Simulation summary

N on Si's site near the interface of HfO2 on Si(001), 8.2 Å into the Si from interface 2, the lower (001) face of Si against HfO2; TASK (remark: one site in one model; shallow levels aren't counted); most stable defect charge state with the Fermi energy at the top of the silicon valence band: 1 e; thermodynamically stable charge state for EF at the Si CBM: -1 e
otherwise clean GaAs(110) surface, reaction SiH3* → SiH2* + H* (decomposition of an adsorbed fragment; the group's H moves to a surface Ga atom that is two bonds from its site, and its Si atom bonds to a surface As atom that is three or more bonds from its site) at two bonded surface atoms (Ga-SiH3 and As-H), 1.35 nm² surface cell; RPBE//r2SCAN+rVV10 (remark: r2SCAN+rVV10 missed its lab check on barriers); activation barrier: 1.10 eV; reverse activation energy: 0.76 eV